DFT results

When a regular Si-Si bond with an added Cl atom near the Si4O5N2/Si(001) interface (1.0 Å into the Si from interface 1) is calculated with HSE06 (remark: one site in one model; shallow levels aren't counted; the passivant doesn't stay bonded at the defect), the equilibrium charge state at E_F = E_VBM of Si is 1 e and the equilibrium charge state at E_F = E_C in Si is -1 e.